[MACE-MPA-0 (machine-learned potential)] Pt10SnGe in P-1, no. 2: K0 = 211 GPa
[MACE-MPA-0+D3(BJ) (machine-learned potential)] VIn3O4Cl4 in Fmm2, no. 42: K0 = 25 GPa
[PBEsol] CaRhGe3 in I4mm, no. 107: K0 = 94 GPa
[PBEsol] Bi4Se3 in R-3m, no. 166: K0 = 42 GPa